r2SCAN+rVV10 run on Mo1 Pt2 S8 Sn1 [P2/m, No. 10] finished: D_calc = 5.981 g cm⁻³, avg. NN distance rNN = 2.412 Å, length of lattice vector a = 6.202 Å, b-axis lattice constant = 3.524 Å, cell length c = 10.94 Å, angle β between the conventional lattice vectors a and c = 90.76 degrees